Calculated properties

crystal	space group	functional	result
Zr-Co compound Zr2Co3	#43	r²SCAN	Fermi-level DOS projected onto Zr 4d orbitals (per eV per Zr atom) 0.79; Fermi-level DOS projected onto Co 3d orbitals (per eV per Co atom) 0.71
Am(NO3)(SO4)·3H2O	P21/m	r²SCAN+rVV10	H–O nearest-neighbor distance 0.97 Å; N–O nearest-neighbor distance 1.23 Å; S–O nearest-neighbor distance 1.47 Å; Am–O nearest-neighbor distance 2.41 Å
calcium chromium ruthenium oxide (Ca2CrRuO6)	#14	r²SCAN+U shifted to the HSE06 gap	n(0) 2.61; ε∞ 6.79; n(589 nm) 3.35; zero-frequency electronic birefringence Δn(0) 0.031; Δn at 589 nm 0.056; absorption threshold for vertical transitions at α = 1 μm⁻¹ 2.07 eV
Mg2AlSi	P21/m	r²SCAN	unscreened free-carrier plasma energy ħω_p 4.69 eV; smallest eigenvalue of the unscreened plasma frequency tensor 3.50 eV; lowest plasmon energy ħω_pl 14.20 eV; solar absorptance of an opaque sample 37 %; luminous transmittance T_lum for a 10 nm thin film 10 %; hyperbolic spectral bandwidth Δ(ħω) 0.00 eV